Computed values

- B8 BaO, (0001) plane strained biaxially by +1%, remaining dimensions unchanged: PBE0+SOC calculated bandgap energy 4.49 eV; vs measured: unstrained BaO (rocksalt, Fm-3m): band gap = 4.0 eV
- Sb2B3N5 (#160), pressurized to 5 GPa: PBE calculated bandgap energy 0.00 eV
- HfNCl (#166), under biaxial strain of +2.4% in the (0001) plane: PBEsol0 calculated bandgap energy 3.94 eV; vs measured: unstrained HfNCl (β, R-3m): band gap = 3.5 eV (indirect, approximate)
- MoSeTe (#187), ordered, space group P-6m2, 0% unlike pairs: r2SCANh calculated bandgap energy 1.08 eV